Calculated properties

crystal	symmetry	method	result
triclinic TaNbS₆	P-1	HSE06	calculated band gap E_g 1.0 eV
triclinic Hf₃TiO₈	P-1	r²SCAN	bulk modulus K 191 GPa